Calculated properties

r2SCAN meta-GGA predicts that hexagonal Ca2PdCuP2 (No. 187) (+1% biaxial strain in the (0001) plane) has a density of states within about 0.2 eV of the Fermi level of 0.238 states/eV per atom, an energy relative to the unstrained cell of 2.744 meV/atom and a mean in-plane stress, positive in tension of 2.353 GPa.
OFR2 predicts that cubic VPd7 (No. 225) has a density of states within about 0.2 eV of the Fermi level of 1.480 states/eV per atom, a spin polarisation near the Fermi level of 38.17 % and a largest spin moment on one atom of 1.813 μB.
SOGGA11 gives orthorhombic Ta3CaN (No. 63) a density of states within about 0.2 eV of the Fermi level of 0.562 states/eV per atom.
MS0 predicts that hexagonal La2PtP2 (No. 194) (on the lattice of La2PtAs2) has a density of states within about 0.2 eV of the Fermi level of 0.131 states/eV per atom.
LAK predicts that tetragonal La5Ag4Al (No. 123) has a density of states within about 0.2 eV of the Fermi level of 0.873 states/eV per atom.
DFT-LDA predicts that Sc3CoPt2 (P4/mmm) (-0.75% biaxial strain in the (001) plane) has a density of states within about 0.2 eV of the Fermi level of 0.629 states/eV per atom.
DFT (PBEsol) predicts that Cs2NaNbOF5 (I4mm) (+1% uniaxial strain along [110]) has a density of states within about 0.2 eV of the Fermi level of 0.539 states/eV per atom, an energy relative to the unstrained cell of -0.140 meV/atom and a uniaxial stress, positive in tension of 0.467 GPa.
DFT-LDA predicts that hexagonal Y3CuAg2Ga3 (No. 189) has a density of states within about 0.2 eV of the Fermi level of 0.510 states/eV per atom.